DFT results

crystal  symmetry  system  method  remark  result
amorphous In2O3  -  In atom (bonded to 4 O; 2.69 Å from the defect) at interstitial H (charge -1; as a hydroxyl; nearest metals In at 2.7 Å, In at 2.8 Å, In at 2.9 Å, In at 3.2 Å and In at 3.7 Å)  HSE06 on r2SCAN geometries  such values missed their lab check, which had only other elements; a learned potential made the glass; metals trap two of the electrons, and in HSE06 such forms are almost never as stable as charge +1  quadrupole coupling C_Q of ¹¹⁵In 176 MHz
SiH(GeH₃)₂-OH + OH⁻ Si-O bond-cleavage step in water, on a cluster model of SiGe  -  3 additional explicit H₂O, etchant at 1 mol L⁻¹, associative reaction path  ωB97M-V/SMD//B3LYP-D4  this method missed its lab check  Gibbs energy of the reactant complex relative to the separated reactants (25 °C) -17.1 kJ/mol; Gibbs energy of the first transition state relative to the separated reactants (Si-O forms, 25 °C) 34.5 kJ/mol; Gibbs energy of the intermediate relative to the separated reactants (adduct, 25 °C) -6.2 kJ/mol; Gibbs energy of the second transition state relative to the separated reactants (Si-O breaks and H transfer, 25 °C) 37.5 kJ/mol; Gibbs energy of the product complex relative to the separated reactants (25 °C) -16.1 kJ/mol
silver on the nitrogen site in freestanding monolayer h-BN  -  -  r2SCAN+rVV10 + SOC  the conduction band edge is a weakly bound state; such values missed their lab check  transition level below conduction band (+2/+1) 6.35 eV; transition level below conduction band (+1/0) 4.18 eV; transition level below conduction band (0/-1) 0.64 eV
ruthenium metal  P6₃/mmc, no. 194  randomly distributed Zn_Ru substitutional defects, N_defects/N_sites = 3.1/100  DFT (PBEsol)  -  density of states at the Fermi level 0.83 states/(eV atom)
titanium trialuminide  I4/mmm, no. 139  substitutional Sb on the Ti site  optB86b-vdW on r2SCAN geometries  not checked against measurements  solution energy (against bulk Sb and bulk Ti) 3.40 eV
wurtzite cadmium(II) sulfide  P6₃mc, no. 186  substitutional I on the S site  DD-RSH-CAM  this method missed its lab check  highest stable charge 1 e; lowest stable charge 0.00 e
4H-silicon carbide  P6₃mc, no. 186  defect pair of substitutional Mg on the Si site and substitutional vanadium on the Si site, 4H polytype, charge -2, spin 1/2, on the quasi-cubic site of Si and the quasi-cubic site of Si, about C1 symmetry, nucleus: Si with 4 C at 1.82 to 1.90 Å, 3.05 Å from the atom with the most spin  PBEsol on HSE06 geometries  the isotropic part lacks core polarization  isotropic ²⁹Si hyperfine coupling a -38.9 MHz; axial ²⁹Si hyperfine coupling b (A∥ = a + 2b) -1.19 MHz
α-cristobalite SiO2(101) with 4.9 single silanols per nm²  -  band of the antisymmetric Mo-Cl stretch of Cl bonded to Mo (one mode per cell) at the reacting site after the step O-MoCl4* + AlEt3 → O-MoEtCl3* + AlEt2Cl (earlier: MoCl5 binds at O-H and loses Cl as HCl), 1.6 nm² cell  DFT (PBEsol)  such values missed their lab check in r2SCAN+rVV10; another conformer than in r2SCAN+rVV10; the product may have lower forms; less sure, as it couples to atoms that were held  harmonic wavenumber 379 cm-1